Calculated properties

When an In atom (bonded to 5 O; 3.66 Å from the defect) at an O vacancy holding two H (charge +2; as one H on metal and a hydroxyl; the missing O was bonded to 3 In; nearest metals In at 2.0 Å, In at 2.3 Å, In at 2.6 Å, In at 2.9 Å and In at 3.3 Å) in amorphous 5:1:6 indium-gallium-zinc oxide is calculated with HSE06 on r²SCAN geometries (remark: such values missed their lab check, which had only other elements; a learned potential made the glass), the quadrupole coupling constant C_Q of ¹¹⁵In is -237 MHz.
We ran ωB97X-D3(BJ) on gaseous Ru(allyl)2(CO)2⁺ (doublet, cation of: bis(allyl)dicarbonylruthenium) and found that its shortest centre–ligand Ru–C bond distance is 1.928 Å, its maximum centre-to-ligand Ru–C distance is 2.268 Å, its angle C-Ru-C is 90 deg, its smallest C-Ru-allyl angle is 101 degrees, its largest C-Ru-allyl angle is 115 degrees and its allyl-Ru-allyl angle is 132 degrees.
When an O atom (bonded to 2 In and 1 Ga; 3.47 Å from the defect) at an O vacancy holding one H (charge +1; as H on metal; the missing O was bonded to 3 In; nearest metals In at 2.1 Å, In at 2.2 Å, In at 2.4 Å, In at 3.1 Å and In at 3.2 Å) in amorphous 4:2:3 indium-gallium-zinc oxide is calculated with DFT (r2SCAN) (remark: such values missed their lab check; a learned potential made the glass), the C_Q (e²qQ/h) of ¹⁷O is 4.95 MHz and the EFG asymmetry parameter η is 0.38.
We ran DFT (r2SCAN) on a Ga atom (bonded to 5 O; 2.83 Å from the defect) at an O vacancy holding one H (charge -1; as H on metal; the missing O was bonded to 3 Ga; nearest metals Ga at 1.8 Å, Ga at 2.2 Å, Ga at 2.4 Å, Ga at 2.8 Å and Zn at 3.2 Å) in amorphous In-Ga-Zn oxide (In:Ga:Zn = 1:4:1) (remark: not checked against measurements; a learned potential made the glass; it may ionize in a larger cell; metals trap two of the electrons, and in HSE06 such forms are almost never as stable as charge +1; without the cell's charged background, about 0.2 eV higher per unit of positive charge; with the core hole its sign may differ) and found that its ΔEB(Ga 1s, initial state) with respect to the pristine-film Ga average is 0.01 eV and its initial-state Ga 1s core-level binding energy shift relative to the same atom in the defect-free structure is -0.16 eV.
We ran PBEsol on rescaled r²SCAN geometries on sulfur trapped by the ruthenium vacancy in ruthenium monosilicide [Pm3̄m] (S next to 6 Si and 2 Ru, including the vacancy's formation, S taken from H2S with release of H2, removed Ru referred to the pure element) (remark: not checked against measurements) and found that its heat of solution without zero-point correction is 4.69 eV and its heat of solution with the ZPE correction calculated in r2SCAN is 4.60 eV.
When [Ru(C₆H₅N₃)(H₂O)₅]3+ = [Ru(C₆H₅N₃)(OH)(H₂O)₄]2+ + H+ (aqueous) (ligand, in any protonation state: benzotriazole) is calculated with ωB97M-V/SMD//B3LYP-D4 with no outer waters and a literature proton hydration energy (remark: this method missed its lab check; the method's mean absolute error on like measurements is 4.1 log units), the pK_a at 25 °C is -7.8 and the ΔG° of reaction at 25 °C is -44.4 kJ mol⁻¹.
We ran binary-encounter-Bethe (BEB) theory on Hartree-Fock orbitals with an ωB97M-V threshold on gaseous SiH3CH2SiH2Me (name: 1,3-disilabutane) (remark: not checked against measurements) and found that its electron energy E_max at peak ionization cross section is 66 eV.
When CCHCCHO* + O* → CCHCCO* + OH* on Ru(101̄5) is calculated with harmonic transition-state theory on RPBE//rev-vdW-DF2 (remark: a much lower path may exist), the common logarithm of the rate constant of the forward reaction in s⁻¹ per site, at 200 °C and unit coverages is -7.2, the common logarithm of the rate constant of the forward reaction in s⁻¹ per site, at 300 °C and unit coverages is -3.6, the common logarithm of the rate constant of the forward reaction in s⁻¹ per site, at 400 °C and unit coverages is -1.0 and the log10 of the reverse rate constant in s⁻¹ at 300 °C, per site at unit coverages is -0.6.